Within GGA-PBE, GaAlN2 (Pmn21) is found to have an a-axis length of 3.172 Å, a b lattice parameter of 5.495 Å, a lattice constant c of 5.136 Å, a density of 4.627 g/cc and an average nearest-neighbour interatomic distance of 1.915 Å.

AlGe2TaO6 (Fm-3m, cubic) (on the lattice of ScGe2TaO6) was studied in GGA-PBE, where its calculated direct band gap equals 1.776 eV.